First-principles data

At the DFT-LDA level, monoclinic ZrO2 [P21/c] (+1.5% shear strain between [010] and [100]) shows an electron effective mass of 1.60 m_e.